Crystal; Case; Functional; Result
adsorbate-free CoSi2(111) cut to expose an intact Si-Co-Si sandwich layer; "surface Si atom (bonded to 3 Co and 3 Si, and to N of the adsorbate; level with the adsorbate-free surface's top heavy atom) beside intact adsorbed HNEtMe, adsorption density 0.91 nm⁻²"; r2SCAN on r2SCAN+rVV10 geometries; "Si Bader charge (ground state) 0.88 e; final-state Bader charge of Si, including the core-hole charge 0.02 e"
4H-carborundum; S_C-O_C pair, polytype 4H, defect charge +2, C position with 4-fold Si coordination at 1.89 Å; r²SCAN; "q_Bader(Si) for one atom 1.7 Å from the defect center 1.97 e; mean net Bader charge of 2 silicon atoms located 2.5 Å from the center of the defect (algebraically lower of 2 site types there) 2.73 e; mean Bader charge on the 2 Si atoms in the higher-valued of 2 groups at 2.5 Å from the defect centre 2.83 e; avg. Bader charge (2 C sites, 2.6 Å from defect center) -2.75 e; avg. Bader charge (2 C sites, 2.9 Å from defect center) -2.70 e; q_Bader(C) for one atom 3.4 Å from the defect center -2.71 e"